RPBE//rev-vdW-DF2 run on reaction Mo(CH2CHCH2)Cp(CO)2* → Mo(CH2CHCH2)(CO)2* + (Cp)* on Mo(110) precovered with 1.1 (Cp) per nm², 1.75 nm² cell (remark: it may split as it lands; the saddle has no imaginary mode on a rigid slab; a lower path may have been missed; DFT didn't follow the whole path) finished: intrinsic activation energy of the surface step, from the adsorbed reactant = 2.40 eV
r²SCAN ΔSCF on r²SCAN+rVV10 geometries run on β-Si₃N₄(0001) surface with 6.0 OH and 6.0 NH groups per nm², Ta atom (in C10H31N5Ta, which has no bond to the surface; bonded to 5 N) of reacted Ta(NMe2)5 (turned into C10H31N5Ta (with H from the slab, with no bond to the surface)), coverage 0.67 per nm² (remark: its lab check passed, but had no case like this; the surface is metastable, as it has a lower form; its calibration, in a metal, may not carry over; other products may be lower; less sure for a transition metal in a compound) finished: binding energy E_b of the tantalum 4f7/2 level with respect to the vacuum level of the surface without adsorbates (calibrated to one measured line) = 30.96 eV
r²SCAN+rVV10 run on clean Cu(111) surface, band of the C-C stretch of CH bonded to two C (mixed with the bend of CH bonded to two C; the 3rd highest in wavenumber of 3 such; one mode per cell) at the reacting site after the step aniline → NHPh* + H* (aniline dissociates at a bond to H), 0.9 nm² cell (remark: not checked against measurements; the product may have lower forms) finished: out-of-plane IR intensity per cell = 0.2 km/mol
PBEsol ΔSCF on r²SCAN geometries run on a-HfO₂/a-SiO₂ MIM structure (TiN(001) electrodes, added O dose of 1.7 × 10¹⁴ atoms/cm²), N atom (bonded to 6 Ti at 2.09 to 2.17 Å; 2.9 Å from the defect's centre; 2.1 Å into the electrode from the electrode's outer plane against the amorphous HfO2) at O on N's site (in the electrode's outer plane against the amorphous HfO2) in a stack (remark: atoms' shifts narrowly missed their lab check; one small model of the interface; the stack has a lower, rebuilt form) finished: N 1s core-electron binding energy (CEBE) from the Fermi level, with one-line calibration to experiment = 397.53 eV, ΔE_B(N 1s) relative to the electrode-interior average without the defect = 0.13 eV, ΔE_init(N 1s) relative to the mean binding energy inside the electrode of the defect-free cell = 0.09 eV, total minus initial-state N 1s core-level shift, both measured from the mean line inside the electrode in the defect-free model = 0.04 eV
ωB97X-D3(BJ) run on protonolysis reaction Ta(CH₃)₃Cl₂(g) + CH₃OH(g) → Ta(CH₃O)(CH₃)₂Cl₂(g) + CH₄(g) finished: entropy change of the reaction at 298 K and 1 bar = -15.7 J/(mol K), zero-point energy correction to the reaction enthalpy = 2.1 kJ mol⁻¹
optB86b-vdW on r²SCAN geometries run on MoC (molybdenum monocarbide) (P6̄m2, hexagonal), Mo-site Bi, rich limits set by the pure elements or spontaneous vacancies, ignoring other compounds (remark: not checked against measurements) finished: defect formation energy of dissolved Bi, Mo-rich chemical potentials, bulk Bi reference = 7.57 eV, defect formation energy of dissolved Bi, C-rich chemical potentials, bulk Bi reference = 7.12 eV
PBEsol + Landauer transport run on Σ51 (551)[1-10] symmetric tilt grain boundary in CsCl-type IrAl (remark: the same calculation in r2SCAN missed its lab check on pure metals' clean boundaries; may not be converged) finished: specific resistance (resistance × area) = 6.56 fΩ m², average reflection probability R = 68.1 %, Landauer conductance divided by cross-sectional area = 0.1037 ×10¹⁵ S/m²
r²SCAN+rVV10 run on aniline adsorbed on GaN(0001), with three Cl for every four top Ga atoms, coverage 0.95 per nm², intact (remark: the slab has an unscreened polarization field; a bond of the surface opens) finished: d_min(N_ads-Ga_surf) = 2.05 Å, d_min(H···Cl) for N-H···Cl hydrogen bonds donated by the adsorbate = 2.12 Å, largest change in d(C–N) from the free to the adsorbed molecule = 0.076 Å, largest change in d(N–H) from the free to the adsorbed molecule = 0.025 Å, largest C-C bond length change upon adsorption = -0.011 Å
r²SCAN+rVV10 run on zinc-blende ZnS(110), with one H2S for each top Zn, a third of them split into SH and H, band of the less bonded S-H stretch of hydrogen-bonded SH2 bonded to Zn (one mode per cell) at the reacting site before the step S-H* + HfCl4 → S-HfCl3* + HCl, 1.2 nm² cell (remark: not checked against measurements) finished: out-of-plane IR intensity per cell = 0.5 km/mol
DD-PBE0 on HSE06 geometries run on zinc-blende GaP (F-43m), Mg on Ga's site next to a vacancy of P, charge +1, spin 1/2, about C3v symmetry, nucleus: Ga with 4 P at 2.36 to 2.39 Å, 3.66 Å from the atom with the most spin, mean of 6 alike (remark: this charge is never the stable one; the isotropic part lacks core polarization) finished: ⁶⁹Ga isotropic hyperfine coupling = 26.2 MHz, Ga-69 dipolar hyperfine constant A_dip (A∥ = A_iso + 2A_dip) = 1.85 MHz
r²SCAN ΔSCF on r²SCAN+rVV10 geometries run on monoclinic HfO₂(1̄11) hydroxylated to 2.3 bridged and 2.3 terminal OH groups/nm², Zr atom (in C4H12N2Zr; bonded to 2 N, and to 4 O of the surface) of the adsorbed product of the step O-H* + O-Zr(NMe2)3* → (O)2Zr(NMe2)2* + HNMe2 (earlier: Zr(NMe2)4 binds at O-H and loses NMe2 as HNMe2), coverage 0.76 per nm² (remark: its lab check passed, but had no case like this; its calibration, in a metal, may not carry over; the product may have lower forms; less sure for a transition metal in a compound) finished: binding energy E_b of the zirconium 3d5/2 level with respect to the vacuum level of the surface without adsorbates (calibrated to one measured line) = 185.55 eV
G0W0@ωB97X-D3(BJ)//ωB97X-D3(BJ) run on gaseous PdMe2, name: dimethylpalladium (remark: not checked against measurements) finished: ionization energy of occupied level 1, counted from the highest, degenerate levels grouped = 8.1 eV, ionization energy of occupied level 2, counted from the highest, degenerate levels grouped = 9.3 eV, ionization energy of occupied level 3, counted from the highest, degenerate levels grouped = 9.6 eV, ionization energy of occupied level 4, counted from the highest, degenerate levels grouped = 10.8 eV, ionization energy of occupied level 5, counted from the highest, degenerate levels grouped = 11.4 eV, ionization energy of occupied level 6, counted from the highest, degenerate levels grouped = 13.6 eV